Simulation summary

Crystal  Space group  System  Method  Remark  Result
Ga2MgO4  R3m  -  HSE06  -  computed E_g (direct) 4.320 eV
Li2PbO3  Cmc21  -  MACE-MPA-0 (machine-learned potential)  without LO-TO splitting  ω_max(Γ) 585 cm^-1
FeCoNi6B4  Amm2  at 12 GPa  PBEsol  -  density of states N(E) averaged over approximately E_F ± 0.4 eV 0.744 states/eV per atom; DOS spin polarization near E_F -13.58 %; maximum site-projected spin moment 1.451 μB
AgGaIrZn  F-43m  -  LDA  -  atomic volume 14 Å^3/atom
C4H3BrN2  P21/c  -  r²SCAN+D3(BJ)  -  computed band gap 3.4 eV
Hf2Te  C2/m  ε_biax = +2% in the (001) plane  r2SCAN  -  computed band gap 0.0 eV
AgAu2CuNi4Pb8  C2/m  under 1 GPa  optB88-vdW  -  density of states N(E) averaged over approximately E_F ± 0.4 eV 0.539 states/eV per atom
ordered AlAs0.75Sb0.25  R3m  -  PBEsol  -  average electron effective mass 0.32 m_e
Bi2GaLaO6  R3  -  PBEsol  -  E_onset (α = 10 μm⁻¹) 3.085 eV; 589 nm reflectivity 21.92 %; refractive index at 589 nm 2.761; k (589 nm) 0.000; refractive index at 193 nm 1.845; k (193 nm) 1.579
Ga2Hg2Sr  P4/nmm  +2% (110) biaxial strain, out-of-plane dimension fixed  r2SCAN  -  elastic strain energy 6.755 meV/atom; mean in-plane stress (negative in compression) 2.260 GPa
Bi9S2Se4  P-1  -  AM05  -  density of states N(E) averaged over approximately E_F ± 0.4 eV 0.404 states/eV per atom
Co2NiTa  P4/mmm  -  PET-OMat-S (machine-learned potential)  without LO-TO splitting  ω_max(Γ) 249 cm^-1
C10H4F2O2S  Pnma  under 3 GPa  r²SCAN+D3(BJ)  -  hole conductivity effective mass (directional harmonic mean) 4.192 m_e
BiRuF6  R-3  -  HSE06  -  maximum site-projected spin moment 0.899 μB
PtRu2Zr3  P4/mmm  ε_biax = +2% in the (001) plane  r2SCAN  -  unit-cell edge length a 3.314 Å; c 9.827 Å; density ρ 10.32 g/cm³; nearest-neighbor distance averaged over all atoms 2.849 Å; shortest Pt–X distance (X in the first shell) 2.886 Å; longest Pt–neighbour distance in the first coordination sphere 3.314 Å
Mo5Nb2  C2/m  ε_biax = +3% in the (001) plane  PBEsol  -  atomic volume 16 Å^3/atom
In7P4As3  R3m  -  PBE0-1/3  -  computed band gap 1.9 eV
Pt3Sb4Sr2Zr  P-4m2  ε_biax = -1.2% in the (001) plane  PBEsol  -  atomic volume 24 Å^3/atom
AuBiCa  P63mc  ε_biax = +3% in the (0001) plane  r2SCAN  -  density of states N(E) averaged over approximately E_F ± 0.2 eV 0.098 states/eV per atom; elastic strain energy 18.59 meV/atom; mean in-plane stress (negative in compression) 3.592 GPa
Ta2CrZn  P4/mmm  -  r2SCAN  -  atomic volume 15 Å^3/atom
Zr3ReAl3Si2  P-62m  -  LDA (VWN)  -  density of states N(E) averaged over approximately E_F ± 0.2 eV 0.566 states/eV per atom
Ir2Co5Ni3  P3m1  -  PBEsol  -  atomic volume 11 Å^3/atom
SrTe4YZn2  P2/m  -  r²SCAN+SOC  -  computed band gap 0.0 eV
hexagonal perovskite BaNiO3  -  -  MN15-L  -  hole conductivity effective mass (directional harmonic mean) 2.253 m_e